Computed values

Sr2TaO4(100) (I4/mmm) (10.0 Å thick layer) was studied in r2SCAN+D3(BJ)-ATM, where its vacuum work function equals 2.79 eV.
Within PET-OMAD-S (machine-learned potential), Nb2Ir2In(101) (P4/mbm) (9.6 Å thick layer) is found to have a surface formation energy of 2.27 J m⁻².
VW5Mo6 (Immm) was studied in r2SCAN meta-GGA, where its a equals 4.448 Å, its lattice constant b equals 6.293 Å and its length of lattice vector c equals 13.33 Å.
Fe2Co3Ga(10-10) (P-3m1) (6.9 Å thick layer) was studied in DFT (PBEsol), where its net spin moment equals 1.57 Bohr magnetons per atom.
orthorhombic CaVO3(100) (Pnma) (10.6 Å thick layer) was studied in r2SCAN meta-GGA, where its net spin moment equals 0.20 Bohr magnetons per atom.
Within r2SCAN meta-GGA, Zr4N3O (Cmmm) is found to have a bulk modulus B_0 of 239 GPa.
Li2MgZnN2 (R3m) was studied in HSE06 hybrid DFT, where its calculated direct band gap equals 2.637 eV and its harmonic mean of the directional hole effective masses equals 0.500 m₀.
Se substituting for Sb in Ba2HgSbBi (Cmc21) (1 in 6) was studied in DFT (PBEsol) (remark: doubtful), where its energy of substitution equals -1.41 eV.
Boron incorporated on the carbon sublattice (BC) in Ni3ZnC (Pm-3m) (1 in every 8 substituted) was studied in HSE12s, where its density of states within about 0.4 eV of the Fermi energy equals 0.496 states/eV per atom.
Ta5Nb3N12 (Pm) was studied in GAM (remark: doubtful: the cells may differ in a second way, such as a distortion that only some of them made, so their differences needn't come from the stated change), where its density of states within about 0.4 eV of the Fermi energy equals 0.255 states/eV per atom.
Within PBEsol+DMFT, hafnium incorporated on the zirconium sublattice (HfZr) in ZrTiN (Pmmn) (with 12.5% hafnium) is found to have a largest long-lived d-shell local moment in the paramagnetic state of 0.065 μ_B and a largest equal-time local magnetic moment of any d shell of 1.465 μ_B.
Within r2SCAN meta-GGA, Sc2RuPd (P4/mmm) is found to have a formation energy from the elements of -0.87 eV atom⁻¹.
A neutral arsenic vacancy defect (VAs) (site 1 of 2) in Ga2Al2PAs3 (Amm2) (relative to the pure elements, supercell of 32 atoms) was studied in r2SCAN+D4, where its energy of formation equals 3.92 eV.
Within rVV10, Cr2Se2ClI (Pmm2) is found to have a net spin moment of 1.00 Bohr magnetons per atom.
A neutral N interstitial in Hf3B2Bi (P63/mmc) (36-atom cell) was studied in HSE06 hybrid DFT, where its density of states within about 0.4 eV of the Fermi energy equals 0.296 states/eV per atom.
Within r2SCAN meta-GGA, BaCaAu2(110) (P4/mmm) (5.3 Å thick layer) is found to have a surface formation energy of 0.54 J m⁻².
SrRuIrGa2(100) (I-4m2) (10.6 Å thick layer) was studied in r2SCAN meta-GGA, where its mean nearest-neighbour (NN) spacing equals 2.598 Å, its height difference between the highest and lowest nuclei in the film equals 9.024 Å and its minimum nearest-neighbour distance equals 2.400 Å.
Sulfur incorporated on the chlorine sublattice (SCl) in BaBi4O6Cl2 (I4/mmm) (1 in every 4 substituted) was studied in rVV10, where its density of states within about 0.4 eV of the Fermi energy equals 0.347 states/eV per atom.
Within HSEsol, a neutral Y-on-Ca antisite in CaY2Al9 (R-3m) (48-atom cell) is found to have a density of states within about 0.4 eV of the Fermi energy of 0.384 states/eV per atom.
A (110) film of Hf3MoRu2 (about 11 Å thick, with Co for the outermost Ru) was studied in r2SCAN meta-GGA, where its vacuum work function equals 4.17 eV.
Within SevenNet-0 (machine-learned potential), TaNb2W2Mo (Amm2) is found to have an average volume per atom of 17.1 A^3/atom.
Within v2-sregTM, ScHfZr2 (Pnma) is found to have a calculated bandgap energy of 0.00 eV.
LiHfRhPb (F-43m) was studied in PBEsol+DMFT, where its largest long-lived d-shell local moment in the paramagnetic state equals 0.000 μ_B and its largest equal-time local magnetic moment of any d shell equals 1.182 μ_B.
Within DFT (PBEsol), neutral carbon at an interstitial site (C_{i}) in NiHfP2 (P4/nmm) (relative to the pure elements, supercell of 32 atoms) is found to have an energy of formation of 3.45 eV.
Within TASK, CsTl3K4S4 (Pm) is found to have a harmonic mean of the directional hole effective masses of 2.816 m₀ and a median of the optical transition energies of 6.079 eV.
PtPd5 (P-6m2) was studied in PET-OMAD-S (machine-learned potential), where its c44 equals 28.61 GPa, its Poisson's ratio (Hill) equals 0.411, its v_L (polycrystal) equals 4.370 km s⁻¹, its shear sound speed (polycrystalline) equals 1.699 km s⁻¹ and its Debye temperature from elastic constants equals 234.3 K.
Within DFT (PBEsol), Ti2RuAu (P4/mmm) is found to have a density of states within about 0.4 eV of the Fermi energy of 0.956 states/eV per atom.
A neutral carbon interstitial (C_{i}) in VTiCN (R3m) (relative to the pure elements, supercell of 32 atoms) was studied in HSE06 hybrid DFT (remark: doubtful: it includes the strain energy of another functional's geometry), where its energy of formation equals 3.41 eV.
Cobalt incorporated on the manganese sublattice (CoMn) (6-fold site) in Mn5NiS8 (I-4m2) (1 in every 10 substituted) was studied in GAM (remark: doubtful: it includes the strain energy of another functional's geometry), where its energy of substitution equals 0.89 eV.
La4YIn5 (P4/mmm) was studied in optB88-vdW, where its density of states within about 0.2 eV of the Fermi energy equals 0.559 states/eV per atom.
SrAgAl2Si(100) (Imm2) (6.3 Å thick layer) was studied in DFT (PBEsol), where its vacuum work function equals 3.85 eV.
Within HSE06 hybrid DFT, a neutral yttrium vacancy defect (VY) (next to 8 Ni and 6 Y) in Y3Ni2Zn (P4/mmm) (periodic cell with 24 atoms) is found to have a density of states within about 0.4 eV of the Fermi energy of 0.559 states/eV per atom.